First-principles data

[DFT-r2SCAN] WMnRu2 (Fm-3m), hafnium at the tungsten position, 1 in every 8 substituted (remark: doubtful: it includes the strain energy of another functional's geometry): substitutional energy = -1.5 eV
[DFT-r2SCAN] HfNb2TiO8 (Pm): mean density of states in a window of roughly ±0.4 eV centred on E_F = 0.231 states/eV per atom
[DFT-PBEsol] Zr8Bi (I4/mmm): bulk modulus = 99 GPa
[PBEsol+DMFT] Cs2PdBi2 (Cmcm), (010) facet, 7.6 Å thin film: calculated band gap = 0.6 eV
[DFT-PBEsol] Zr6FeSb2 (P-62m), titanium at the zirconium position (13-fold site), 2.78% Ti doping: mean density of states in a window of roughly ±0.4 eV centred on E_F = 0.956 states/eV per atom
[DFT (LDA)] BaGaGeH (P3m1), (11-20) facet, 4.3 Å thin film (remark: doubtful: it includes the strain energy of another functional's geometry): surface energy σ = 0.9 J m⁻²
[r2SCAN+rVV10] Ba3Mg2Al7 (C2/m): mean density of states in a window of roughly ±0.4 eV centred on E_F = 0.413 states/eV per atom
[HLE16] BaSrTl2I6 (R3), tellurium at the iodine position (site 1 of 2), 8.33% Te doping: total magnetization of the cell = 1.01 μ_B, largest single-site spin moment (m_max) = 0.480 μ_B
[DFT-PBEsol] Mg3ZnAl3Ge2 (P-62m): mean density of states in a window of roughly ±0.2 eV centred on E_F = 0.250 states/eV per atom
[DFT-PBEsol] Y2Sc3InN6 (P2/m), oxygen at the nitrogen position (next to 4 Sc and 2 Y), 1 in every 12 substituted: calculated largest eigenvalue gap in the neighborhood of the Fermi level = 0.580 eV, calculated gap between the highest occupied and lowest unoccupied levels = 0.000 eV
[DFT-HSE06] CaInAlS4 (Cmcm), neutral hydrogen interstitial, 28-atom supercell, referenced to the pure elements (remark: doubtful: it includes the strain energy of another functional's geometry): formation enthalpy = 1.5 eV
[r2SCAN+rVV10] orthorhombic SrCuO2: mean density of states in a window of roughly ±0.4 eV centred on E_F = 0.173 states/eV per atom